Computed values

crystal & system & functional & result \\
\hline
gas-phase silylation TS for CuI + SiH$_2$Cl$_2$ → Cu(SiHCl$_2$) + HI & singlet path & ωB97X-D3(BJ) & breaking Cu–I bond length 2.43 angstrom; Mayer bond order of the scissile copper–iodine bond 0.89; breaking H–Si bond length 2.51 angstrom; Mayer bond order of the scissile hydrogen–silicon bond 0.12; d(Cu–Si) of the forming bond 2.27 angstrom; BO_Mayer(Cu–Si) of the forming bond 0.81 \\
precursor complex in the gas-phase ligand metathesis of CuI with Al(CH$_3$)$_2$Cl giving CuCl and Al(CH$_3$)$_2$I & singlet & ωB97X-D3(BJ) & copper–iodine distance for the bond that the reaction cleaves 2.44 angstrom; bond order (Mayer) of the Cu–I bond broken on going from reactants to products 0.78; aluminum–chlorine distance for the bond that the reaction cleaves 2.12 angstrom; bond order (Mayer) of the Al–Cl bond broken on going from reactants to products 1.14; copper–chlorine distance for the bond that the reaction forms 3.70 angstrom; Mayer bond order of the Cu–Cl bond formed in the reaction 0.00 \\